Simulation summary

r2SCAN gives a Ga atom (bonded to 4 O; 2.99 Å from the defect) at an O vacancy (charge +2; the missing O was bonded to 2 In and 1 Ga; nearest metals In at 2.5 Å, Ga at 3.0 Å, In at 3.0 Å, Zn at 3.1 Å and In at 3.3 Å) in amorphous InGaZnO4 with a low mass density of 5.53 g cm⁻³ (remark: not checked against measurements; a learned potential made the glass; without the cell's charged background, about 0.2 eV higher per unit of positive charge; with the core hole its sign may differ) an initial-state chemical shift of the Ga 1s binding energy from its mean in the defect-free film of 0.12 eV and a defect-induced initial-state shift in the Ga 1s binding energy of the same atom of 0.20 eV.